First-principles data

At the PBEsol on HSE06 geometries level, a defect pair of H at an interstitial site and substitutional Sr on the La site in hexagonal La2O3 (charge -1, spin 1/2, about Cs symmetry, nucleus: La with 7 O at 2.32 to 2.81 Å, 4.76 Å from the atom with the most spin) (remark: this charge is never the stable one) shows a net spin on the atom (in its Voronoi cell) of 0.006 electrons.

At the RPBE on r²SCAN geometries level, an excess Ta atom in non-crystalline Cu50Zr50 (initial guess: largest voids, structure relaxed, mean across sites) (remark: the same calculation in r2SCAN missed its lab check; a learned potential made the glass; single hops understate the barrier to diffusion) shows a barrier of the easiest single hop of 0.84 eV.

At the r²SCAN+rVV10 level, a w-Al0.67Sc0.33N(0001) capacitor (Mo(110) electrodes, shorted, V = 0) (8 cation planes thick, ordered alloy with zigzag chains of the rarer cation, bcc Mo strained to fit the film, abrupt single-domain model, with 1 N removed and 1 O added for each outermost cation at its top interface, polarized away from the top interface) (remark: not checked against measurements; includes any change in the interface's reconstruction) shows an energy change from the stoichiometric interface (relative to N2 and O2 at 0 K, uncorrected) of -2.32 eV per N replaced.

According to r²SCAN on HSE06 geometries, a defect pair of substitutional S on the C site and substitutional Mg on the Si site in 4H-SiC [P6_3mc, #186] (4H polytype, charge +1, spin 1/2, on the quasi-cubic site of C and the quasi-cubic site of Si, about C1 symmetry, nucleus: Si with 4 C at 1.87 to 1.91 Å, 1.87 Å from the atom with the most spin) (remark: the isotropic part lacks core polarization) has an isotropic ²⁹Si hyperfine coupling a of 22.6 MHz and an axial ²⁹Si hyperfine coupling b (A∥ = a + 2b) of 0.28 MHz.

At the DFT-r2SCAN level, O at an interstitial site in amorphous In-Ga-Zn oxide (In:Ga:Zn = 1:1:4 at. ratio) (charge 0, as a peroxide ion, with O bonded to Zn at 2.00 Å, In at 2.20 Å, and O bonded to Zn at 1.97 Å, Zn at 1.99 Å) (remark: a learned potential made the glass) shows a O-O bond length of 1.496 Å, a highest harmonic wavenumber of the defect's atoms, with the host held of 857 cm-1 and a mean Bader charge of that O of -0.71 e.

At the binary-encounter-Bethe (BEB) theory on G0W0 levels//ωB97X-D3(BJ) level, gaseous IrH2F (name: fluorodihydridoiridium) (remark: not checked against measurements) shows an electron-impact ionization rate coefficient (Maxwellian electrons, kT = 2 eV) of 2.8e-16 m³/s, an electron-impact ionization rate coefficient (Maxwellian electrons, kT = 3 eV) of 2.2e-15 m³/s, an electron-impact ionization rate coefficient (Maxwellian electrons, kT = 5 eV) of 1.3e-14 m³/s and an electron-impact ionization rate coefficient (Maxwellian electrons, kT = 10 eV) of 6.4e-14 m³/s.

According to r²SCAN+rVV10//rev-vdW-DF2, CH3 on Al/Ni-terminated NiAl(110) with preadsorbed acac (2.4 nm⁻²) (1.64 nm² cell, acac: acetylacetonate) (remark: the same calculation in rev-vdW-DF2 missed its lab check on clean surfaces) has an adsorption energy (negative if bound) of -1.62 eV.

According to DFT-r2SCAN, 4H-SiC (P63mc) with Be on 2.78% of the C sites (1.3×10²¹ cm⁻³) (periodic array of neutral dopants, site beside 4 Si (quasi-cubic), at the undoped r2SCAN lattice, site symmetry 3m, no spin-orbit coupling) (remark: not checked against measurements; another form is close in energy, and other methods may prefer it; the valence band edge is ill-defined) has a shift on doping of the lowest level into which the valence band edge splits (majority spin) of -0.174 eV, a spectral weight of the lowest level into which the valence band edge splits (majority spin) of 67 %, a shift on doping of the second-lowest level into which the valence band edge splits (majority spin) of 0.827 eV and a spectral weight of the second-lowest level into which the valence band edge splits (majority spin) of 27 %.

According to DD-PBE0 on HSE06 geometries, substitutional Ta on the Al site in sapphire (Al2O3) (charge 0, spin 1, about C3 symmetry, nucleus: Al with 6 O at 1.84 to 1.98 Å, 3.57 Å from the atom with the most spin, mean of 3 alike) (remark: the sign means little, as η is near 1) has a quadrupole coupling eQVzz/h of ²⁷Al of 2.41 MHz.

According to transition-state theory on r²SCAN+rVV10, one HF molecule in borosilicate glass (BSG) with 4 B atoms per 15 Si atoms (Si30B8O72 cell) (at one cell's bottleneck, in a ring of 8 Si, 2 B and 10 O atoms, centred 2.1 Å from the nearest atom of the undisturbed glass, closest contact H to O 1.46 Å) (remark: not checked against measurements; the glass is a bond-switching model; uncertain by an order of magnitude or more; a real film may be far more permeable) has a log10 of the permeability in mol/(m s Pa) (that cell's, dilute gas, 200 °C) of -17.3, a log10 of the permeability in mol/(m s Pa) (that cell's, dilute gas, 400 °C) of -16.6 and a log10 of the permeability in mol/(m s Pa) (that cell's, dilute gas, 900 °C) of -15.9.

At the G0W0@ωB97X-D3(BJ)//ωB97X-D3(BJ) level, gaseous AlCl3(NH3) (name: amminetrichloroaluminium) shows a binding energy of occupied level 1 (counted from the highest, with levels of like energy grouped) of 11.2 eV.

At the r²SCAN molecular dynamics level, one impact of a neutral 25 eV Br atom on bromine-terminated silicon (100) in the 2×1 reconstruction (one Br at each end of every dimer) (normal incidence, impact parameter 0.93 Å to Br (2.1 Å above the top) and 0.70 Å to Si (at the top), slab at 0 K, depths below the host's highest atom, negative above it) (remark: one trajectory, not a mean) shows a gain in potential energy (at 45.9 fs) of 3.39 eV, a gain in potential energy (at 58.8 fs) of 1.46 eV, a gain in potential energy (at 124.1 fs) of 11.08 eV, a gain in potential energy (at 268.8 fs) of 12.60 eV, a gain in potential energy (at 367.8 fs) of 12.70 eV and a gain in potential energy (at 535.8 fs) of 9.04 eV.

According to rev-vdW-DF2, the reaction Ru(CH3)Cp(CO)2* → RuCp(CO)2* + CH3* on Ru(0001) precovered with 10.1 H per nm² (1.59 nm² surface supercell) (remark: the search may have missed a lower arrangement of the layer) has a Ru-C distance in the transition state (breaking bond) of 2.49 Å, a magnitude of the transition state's imaginary frequency (rigid slab) of 358 cm-1, a net Bader charge on the adsorbate in the transition state of -0.76 e and a zero-point correction to the forward barrier of -0.12 eV.

According to r²SCAN+rVV10 with PBEsol's Born charges and ε∞, perovskite-type LaLuO3 (-2% biaxial strain in the (110) film plane, Pnma symmetry, pseudocubic axes a ≤ b, one domain, cell shape and volume fixed, 0 K) (remark: not checked against measurements) has a mean static permittivity of 27.1, a static permittivity normal to the film of 25.3, a static permittivity along a of 26.5, a static permittivity along b of 26.5 and a static permittivity along c of 28.2.

At the PBEsol ΔSCF on HSE06 geometries level, an O atom (bonded to 1 H at 0.98 Å, 2 In at 2.11 to 2.26 Å and 1 Zn at 2.18 Å; bonded to the added H; 6.2 Å into the amorphous In3GaZn2O8 from the interface) at an O vacancy with added 2 H (charge +4; 6.8 Å into the amorphous In3GaZn2O8 from the interface) in a stack of amorphous Al2O3/amorphous In3GaZn2O8 heterostructure (remark: atoms' shifts narrowly missed their lab check; one small model of the interface; includes a wider rearrangement of the stack; an unsure alignment; the passivant doesn't stay bonded at the defect; the defect has rebonded away from its first site) shows a core-level O 1s binding-energy shift (relative to the mean line inside the amorphous In3GaZn2O8 without the defect) of 2.03 eV, an initial-state part of the O 1s shift (relative to the mean line inside the amorphous In3GaZn2O8 without the defect) of 1.50 eV and a final-state (screening) part of the O 1s shift (relative to the mean line inside the amorphous In3GaZn2O8 without the defect) of 0.53 eV.

According to r²SCAN+rVV10, a C atom (bonded to F, and to 2 Si and 2 Ti of the surface) of intact adsorbed CF on TiSi2(001) (Strukturbericht C54, clean surface) (adsorption density 0.64 nm⁻²) (remark: the thin slab distorts; the surface is metastable, as it has a lower form; at best metastable, as a reacted form is lower) has a bond length C-F of 1.40 Å, a bond length C-Si (to the surface) of 1.86 Å, a bond length C-Ti (to the surface) of 2.45 Å and a height above the adsorbate-free surface's top heavy atom of 0.9 Å.

According to transition-state theory on r²SCAN+rVV10, a single Ru adatom on bare rutile TiO2(110) (remark: this method missed its lab check on barriers; the search for paths was incomplete; the adatom is metastable, as it's lower once it enters or rearranges the surface; assumes that the spin changes freely along the path; depends on the slab's thickness) has a rate per path of hopping in the easiest direction (25 °C) of 2.1e+08 s⁻¹, a rate per path of hopping in the easiest direction (100 °C) of 1.6e+09 s⁻¹, a rate per path of hopping in the easiest direction (250 °C) of 1.7e+10 s⁻¹ and a rate per path of hopping in the easiest direction (400 °C) of 6.1e+10 s⁻¹.

According to DD-PBE0 on HSE06 geometries, a defect pair of Li at an interstitial site and substitutional Al on the Si site in alpha-quartz SiO2 (charge +1, spin 1/2, about C1 symmetry, nucleus: Si with 4 O at 1.60 to 1.64 Å, 3.85 Å from the atom with the most spin) (remark: HSE06, which gave the structure, may spread the hole too far) has a net spin on the atom (in its Voronoi cell) of 0.000 electrons.

At the DFT-r2SCAN level, a Ga atom (neighbours O at 1.80, 1.86 and 1.91 Å; H at 1.66 Å; nearest metal Ga at 2.95 Å; 1.6 Å from the defect) at an O vacancy holding one H (charge +1; as H on metal; the missing O was bonded to 3 Ga; nearest metals Ga at 1.6 Å, Ga at 1.9 Å, Ga at 3.0 Å, Ga at 3.2 Å and Ga at 3.6 Å) in a-GaZnO (Ga:Zn = 5:1) (remark: not checked against measurements; a learned potential made the glass; includes a lasting rearrangement of the glass; without the cell's charged background, about 0.2 eV higher per unit of positive charge; with the core hole its sign may differ) shows an initial-state Ga 1s binding-energy shift (relative to its element's mean in the defect-free film) of 0.73 eV and an initial-state Ga 1s binding-energy shift (relative to the same atom without the defect) of 0.52 eV.

At the r²SCAN on HSE06 geometries level, a defect pair of substitutional Mg on the Al site and substitutional C on the N site in AlN (charge 0, spin 1, about Cs symmetry, nucleus: N with 4 Al at 1.89 to 1.90 Å, 2.94 Å from the atom with the most spin) (remark: the ground state is unsure; in a test radical the isotropic part was over 25% off the all-electron value) shows an isotropic ¹⁴N hyperfine coupling a of 2.89 MHz and an axial ¹⁴N hyperfine coupling b (A∥ = a + 2b) of 1.30 MHz.

At the DFT-r2SCAN level, tetragonal Al3Ta [I4/mmm, #139] (D022 structure, uniaxial tension along [100] at a constant hydrostatic tension of 2 GPa, all other stress components relaxed, stress and strain measured from the hydrostatic state) (remark: past the first instability in r2SCAN) shows a volume change (at 13.8% tensile strain) of 7.9 %, a volume change (at 15% tensile strain) of 8.4 %, a volume change (at 15.6% tensile strain) of 8.5 %, a volume change (at 16.2% tensile strain) of 8.0 % and a volume change (at 17.5% tensile strain) of 1.5 %.

At the ωB97M-V//ωB97X-D3(BJ) level, the gas-phase protolysis SiHI2OCH3 + CH3OH → SiI2(OCH3)2 + H2 shows a reaction enthalpy at 298 K of -106.6 kJ/mol, a Gibbs energy of reaction at 100 °C and 1 bar of -85.8 kJ/mol, a Gibbs energy of reaction at 200 °C and 1 bar of -80.1 kJ/mol, a Gibbs energy of reaction at 300 °C and 1 bar of -74.7 kJ/mol and a Gibbs energy of reaction at 400 °C and 1 bar of -69.4 kJ/mol.

According to r²SCAN on HSE06 geometries, a defect pair of substitutional Y on the Zr site and substitutional N on the O site in m-ZrO2 (charge -1, spin 1/2, on the O site with 4 Zr at a mean 2.21 Å, about C1 symmetry, nucleus: O with 3 Zr at 2.14 to 2.21 Å and 1 Y at 2.25 Å, 2.75 Å from the atom with the most spin) (remark: this charge is never the stable one) has a quadrupole coupling eQVzz/h of ¹⁷O of 1.33 MHz and a net spin on the atom (in its Voronoi cell) of 0.024 electrons.

According to r²SCAN+rVV10, the reaction La-O + H2 → La-H + H-O of one molecule with one La-O bond in amorphous LaAlO3 (at one 2.22 Å bond picked for a low product, with the attacked La bonded to 6 O, and the leaving O to 3 La at angles of 118° and 127° to the bond, in the product) (remark: a learned potential made the glass; the attacked bond doesn't fully break) has a distance from the attacked La to the leaving O of 2.42 Å, a distance from the attacked La to the molecule's attacking H of 2.38 Å, a distance from the molecule's attacking H to the transferred H of 2.87 Å and a distance from the leaving O to the transferred H of 1.00 Å.

According to HSE06 on r²SCAN geometries, an O atom (bonded to 3 Ga; 2.75 Å from the defect) at an O vacancy holding two H (charge +2; as one H on metal and a hydroxyl; the missing O was bonded to 3 Ga; nearest metals Ga at 1.8 Å, Ga at 1.9 Å, Ga at 2.3 Å, Ga at 3.0 Å and Ga at 3.7 Å) in amorphous Ga2O3 (remark: such values missed their lab check; a learned potential made the glass) has a quadrupole coupling C_Q of ¹⁷O of 5.03 MHz.

According to PBEsol on HSE06 geometries, B on Si's site next to Hf on Si's site in β-Si3N4 [P63/m] (charge 0, spin 1/2, about Cs symmetry, nucleus: N with 3 Si at 1.75 to 1.76 Å, 2.82 Å from the atom with the most spin, mean of 2 alike) has an isotropic ¹⁴N hyperfine coupling a of 4.26 MHz, an axial ¹⁴N hyperfine coupling b (A∥ = a + 2b) of 4.38 MHz, a quadrupole coupling eQVzz/h of ¹⁴N of -1.28 MHz and a net spin on the atom (in its Voronoi cell) of 0.083 electrons.

At the LAK ΔSCF on r²SCAN geometries level, an O atom (neighbours Zn at 1.93 Å (which has 4 O), Zn at 1.98 Å (4 O), Zn at 1.99 Å (3 O), Zn at 2.23 Å (4 O); 3.94 Å from the defect) at an O vacancy (charge +2; the missing O was bonded to 4 Zn; nearest metals Zn at 2.0 Å, Zn at 2.2 Å, Zn at 2.6 Å, Zn at 2.9 Å and Zn at 3.3 Å) in a-GaZnO (Ga:Zn = 1:5) (remark: not checked against measurements; a learned potential made the glass; without the cell's charged background, about 0.2 eV higher per unit of positive charge) shows a core-level O 1s binding-energy shift (relative to its element's mean in the defect-free film) of 0.38 eV.

According to G₀W₀@r²SCAN + r²SCAN relaxation energies, interstitial Cu in HfSiO4 [I41/amd] (remark: a lower state may be missing; less sure for a partly filled d or f shell; a charge may not be stable; the carriers may be the host's own; an unsure finite-size correction; the host's gap may be too narrow; a doubtful quasiparticle; not converged with the cell's size; not checked against measurements) has a transition level above valence band (+3/+2) of 0.26 eV.

At the HSE06 on r²SCAN geometries level, an In atom (bonded to 5 O; 3.34 Å from the defect) at an O vacancy holding two H (charge 0; as two H on metals; the missing O was bonded to 2 In and 1 Ga; nearest metals Ga at 1.7 Å, In at 2.2 Å, In at 2.2 Å, In at 3.6 Å and Ga at 3.7 Å) in a-InGaO (In:Ga = 1:1) (remark: such values missed their lab check, which had only other elements; a learned potential made the glass) shows a quadrupole coupling C_Q of ¹¹⁵In of 166 MHz.

At the r²SCAN + transition-state theory level, F at an interstitial site in amorphous In-Ga-Zn oxide (In:Ga:Zn = 2:3:1 at. ratio) (averaged across sites) (remark: a learned potential made the glass; not checked against measurements; a lower hop is often missed; one hop doesn't show how mobile it is) shows a log10 of the lowest-barrier hop's rate per second (charge -1, F moves to another place, at 100 °C) of -2.1, a log10 of the lowest-barrier hop's rate per second (charge -1, F moves to another place, at 250 °C) of 2.1 and a log10 of the lowest-barrier hop's rate per second (charge -1, F moves to another place, at 400 °C) of 4.5.

According to RPBE//rev-vdW-DF2, the reaction MoO2(acac)2* + H* → MoO2(acac)* + Hacac* on Mo(321) (Hacac: acetylacetone (enol), acac: acetylacetonate) (remark: this method puts whole depositions too far uphill) has a reaction energy (each species adsorbed separately) of -0.47 eV.

At the optB88-vdW//rev-vdW-DF2 level, the dissociation of adsorbed Al(N(CH3)2)F2 into adsorbed Al(N(CH3)2)F and F on Al/Ru-terminated RuAl(110) (remark: the same calculation in rev-vdW-DF2 missed its lab check) shows an activation barrier from the adsorbed reactant of 0.78 eV and an energy of the transition state relative to the gas-phase reactant of -1.57 eV.